Computed values

Compound & Symmetry & Case & Method & Result \\
\hline
PdLi₂O₂ & Immm & biaxial ε_∥ = +3%, (100) plane & DFT-PBE & strain-induced change in total energy 8.533 meV atom⁻¹; average of the two in-plane principal stresses (tension taken as positive) 4.422 GPa \\
Zn₂Mg₂S₃Se & P3m1 & biaxial ε_∥ = +2.4%, (10-10) plane & BLYP+D3 & hole effective mass m_h* harmonically averaged over directions 0.605 m_0; strain-induced change in total energy 8.794 meV atom⁻¹; average of the two in-plane principal stresses (tension taken as positive) 2.598 GPa \\
Mo₃TiGe₈ & Pm & uniaxially strained by -1% along [100] & DFT-PBE & electronic density of states near the Fermi level (within about 0.4 eV) 0.364 states/eV per atom \\
Co2PtNi9 & P4/mmm & - & SCAN & electronic density of states near the Fermi level (within about 0.4 eV) 0.969 states/eV per atom; spin polarisation in the vicinity of the Fermi level -68.01 %; highest spin moment of any atom 2.002 μ_B \\
AuCo₃La₂Si₄ & P-4m2 & - & SevenNet-0 (machine-learned potential) & bulk modulus B_0 119 GPa \\
SiC₇ & P-43m & - & DFT-PBE & static dielectric constant ε_0 7.1 \\
Ti₃HfO₈ & Immm & - & DFT-PBEsol & hole effective mass m_h* harmonically averaged over directions 2.423 m_0 \\
PbSi6C & P1 & - & PET-OMat-S (machine-learned potential) & V/N 19.1 Å^3/atom \\